DFT results

| Compound | System | Functional | Remark | Closest C(ads)–Ru(surf) contact [Å] | Closest I(ads)–Ru(surf) contact [Å] | d$_{max}$(C-H) within the adsorbate [Å] | Intramolecular C–C bond length of the adsorbed species [Å] | C–I bond distance in the adsorbate [Å] |
|---|---|---|---|---|---|---|---|---|
| CH$_{2}$CH$_{2}$I on the (0001) surface of ruthenium precovered with 5.9 CH$_{3}$ species per nm² | 1.02 nm² surface supercell | rev-vdW-DF2 | an adsorbed state may be short-lived | 2.19 | 2.66 | 1.14 | 1.50 | 2.25 |